Cl at the Σ27 (115)[1-10] symmetric tilt grain boundary in fcc Cu, one solute atom per 1.00 nm²; r²SCAN (remark: not checked against measurements); free-surface segregation energy, ΔE_seg^FS, relative to substitutional solute in bulk Cu, with the solute where cleavage leaves it (negative = segregation favored): -3.40 eV